Calculated properties

Crystal; Symmetry; System; Theory; Remark; CQ(⁴⁷Ti) [MHz]
rutile TiO₂; P4₂/mnm; vacancy–Mg defect pair (V(O)–Mg(Ti)), charge -1, spin 1/2, about C1 symmetry, nucleus: Ti with 6 O at 1.88 to 2.02 Å, 2.93 Å from the atom with the most spin; DD-PBE0 on HSE06 geometries; not checked against measurements; 15.5